Ga4Al4As7Sb [Cm], neutral Al monovacancy (site 4 of 4), 32-atom simulation cell / r²SCAN / average outward relaxation of the first-neighbor shell around the defect: -0.082 angstrom / maximum host-atom displacement Δr_max: 0.122 angstrom
B2AsP [P-4m2], neutral As monovacancy, 32-atom simulation cell / r²SCAN / average outward relaxation of the first-neighbor shell around the defect: 0.077 angstrom / maximum host-atom displacement Δr_max: 0.100 angstrom
SrIr2In2 [P4/nmm], neutral In-on-Ir antisite (4-fold site), 30-atom cell / r²SCAN / average outward relaxation of the first-neighbor shell around the defect: 0.163 angstrom / maximum host-atom displacement Δr_max: 0.284 angstrom
Na4LiI5 [Immm], neutral I monovacancy (site 1 of 3), 50-atom simulation cell / r²SCAN / average outward relaxation of the first-neighbor shell around the defect: -0.071 angstrom / maximum host-atom displacement Δr_max: 0.258 angstrom
Ti4CrCN4 [C2/m], neutral N monovacancy (next to 2 Cr and 4 Ti), 30-atom simulation cell / GGA-PBEsol (remark: not the ground state) / average outward relaxation of the first-neighbor shell around the defect: 0.093 angstrom / maximum host-atom displacement Δr_max: 0.125 angstrom
SrLa2Rh9 [R-3m], neutral Rh monovacancy (site 3 of 3), 36-atom simulation cell / r²SCAN / average outward relaxation of the first-neighbor shell around the defect: -0.039 angstrom / maximum host-atom displacement Δr_max: 0.225 angstrom
Cs5CuO2Te [P4/mmm], neutral O monovacancy, 36-atom simulation cell / r²SCAN / average outward relaxation of the first-neighbor shell around the defect: 0.189 angstrom / maximum host-atom displacement Δr_max: 0.243 angstrom
Pt2NiCu5 [Pbam], neutral Cu on the Ni site, 32-atom simulation cell / r²SCAN / average outward relaxation of the first-neighbor shell around the defect: 0.010 angstrom / maximum host-atom displacement Δr_max: 0.017 angstrom
Sn7Ge4Si [P3m1], neutral Sn vacancy (site 7 of 7), 36-atom cell / r²SCAN / average outward relaxation of the first-neighbor shell around the defect: -0.399 angstrom / maximum host-atom displacement Δr_max: 0.472 angstrom
ScIn2Ga3N6 [Cm], neutral N vacancy (site 1 of 6), 36-atom cell / r²SCAN / average outward relaxation of the first-neighbor shell around the defect: -0.016 angstrom / maximum host-atom displacement Δr_max: 0.255 angstrom
YScAgCu [P4mm], neutral Ag on the Y site, 32-atom simulation cell / r²SCAN / average outward relaxation of the first-neighbor shell around the defect: -0.030 angstrom / maximum host-atom displacement Δr_max: 0.352 angstrom
Ga3Al4P6As [R3m], neutral Al monovacancy (site 4 of 4), 42-atom simulation cell / r²SCAN / average outward relaxation of the first-neighbor shell around the defect: 0.003 angstrom / maximum host-atom displacement Δr_max: 0.044 angstrom